Computed values

DFT-LDA gives Y₃Ru₂Ni [P4/mmm] a mean atomic volume of 18.2 Å³/atom. r2SCAN meta-GGA predicts that Pd₃In [Pm3̄m] (+2% strain applied along the [001] axis) has a mean atomic volume of 16.0 Å³/atom. r2SCAN meta-GGA predicts that SrCa2Cd3O6 [C2/m] has a mean atomic volume of 13.9 Å³/atom. r2SCAN+SOC predicts that Ta₄Nb₄MnFe [Cmmm] (+0.8% strain applied along the [010] axis) has a mean atomic volume of 16.4 Å³/atom. PET-OMat-S (machine-learned potential) gives In₇NAs₆ [R3] a mean atomic volume of 27.2 Å³/atom. r2SCAN+D3(BJ)-ATM predicts that K₃NaMoWO₈ [P3m1] (-0.5% strain applied along the [112̄0] axis) has a mean atomic volume of 16.7 Å³/atom. DFT (PBEsol) predicts that BaSWO₆ [P3] has a mean atomic volume of 15.4 Å³/atom. r2SCAN meta-GGA gives Mg2STe [P3m1] a mean atomic volume of 27.7 Å³/atom.